Simulation summary

Y substituting for Hf at the (-111) twin boundary in monoclinic HfO2 (charge -1, one solute atom per 1.32 nm²) was studied in HSE06 (remark: not checked against measurements; no finite-size charge correction; the two grains differ in potential), where its solute binding energy at the most stable site relative to a substitutional site in bulk HfO2, negative if bound equals -0.68 eV.

The band of the Si-O stretch of OH bonded to Hf and Si (mixed with the C-C stretch of CH3 bonded to C; one mode per cell) at the reacting site after the step O-H* + Hf(OiPr)4 → O-Hf(OiPr)3* + iPrOH on (101) surface of α-cristobalite SiO2 with 4.9 Q³ silanols/nm² (cell covering 1.6 square nanometres) was studied in PBEsol (remark: not checked against measurements; another conformer than in r2SCAN+rVV10; the product may have lower forms), where its infrared intensity I⊥ (per cell, field perpendicular to the surface plane) equals 10 km/mol.